Computed values

Task: estimate the optB88-vdW result for an isolated sheet of TaHfSe4 in P2/m, No. 10 (2 ML).
Answer: workfunction 4.99 eV

Task: estimate the DFT (PBEsol) result for ThCr2Si2-type Pd2BaAs2 (100) (thickness t = 4.5 Å).
Answer: workfunction 3.46 eV

Q: What does DFT (r2SCAN) give for NbTiO4 (100) in P-42_1m, No. 113 (thickness t = 7.2 Å)?
A: The workfunction is 4.51 eV.

Q: What does PBE+rVV10L give for an isolated sheet of MoYSe3 in P3m1, No. 156 (layer number N = 1) (remark: doubtful)?
A: The workfunction is 5.92 eV.

Q: What does DFT (PBE) give for the (001) surface of FeTi2S4 in C2/m (10.1 Å film) (remark: doubtful)?
A: The workfunction is 4.99 eV.

Task: estimate the DFT (PBEsol) result for Fe3Re (0001) in P6_3/mmc, No. 194 (thickness t = 6.1 Å) (remark: doubtful).
Answer: workfunction 5.02 eV

Q: What does DFT (PBEsol) give for the (010) surface of Nb2CN in Pmmn (6.6 Å film)?
A: The workfunction is 3.39 eV.

Q: What does DFT (r2SCAN) give for CrMo2 (110) in I4/mmm, No. 139 (thickness t = 10.9 Å) (remark: doubtful)?
A: The workfunction is 4.55 eV.

Task: estimate the DFT (PBEsol) result for Co2CaAs2 (101) in I4/mmm, No. 139 (thickness t = 11.0 Å).
Answer: workfunction 4.60 eV

Q: What does DFT (PBEsol) give for the (111) surface of MgZr3 in Pm-3m (5.1 Å film)?
A: The workfunction is 4.02 eV.

Q: What does DFT-LDA give for FeMn (101) in P4/mmm, No. 123 (thickness t = 7.9 Å) (remark: doubtful)?
A: The workfunction is 5.33 eV.

Q: What does DFT (r2SCAN) give for the (0001) surface of Fe2PtNi9 in P-3m1 (6.2 Å film)?
A: The workfunction is 5.04 eV.